| Compound | Symmetry | System | Method | Remark | Result |
|---|---|---|---|---|---|
| Ru<sub>8</sub>PtRh<sub>3</sub> intermetallic | C2, #5 | far pair | r2SCAN+SOC | doubtful: it includes the strain energy of another functional's geometry | interaction energy of the pair (negative for attraction) 0.119 eV |
| HfZr<sub>2</sub>Se<sub>3</sub>Te<sub>3</sub> | - | As<sub>Te</sub> center (site 3 of 3) in a sheet, 1 in 9 | hybrid DFT (HSE06) | doubtful | work function 5.60 eV |
| Rb<sub>2</sub>PdO<sub>2</sub> (rubidium palladium oxide) | Immm, #71 | S<sub>O</sub> center, 1 in 14 | DFT-PBEsol | - | substitution energy 0.88 eV |
| Ta<sub>3</sub>W<sub>13</sub> intermetallic | Amm2, #38 | V<sub>W</sub><sup>0</sup> center (site 1 of 7), 32-atom cell, Ta-rich | r2SCAN+SOC | doubtful: it includes the strain energy of another functional's geometry | formation energy 4.06 eV |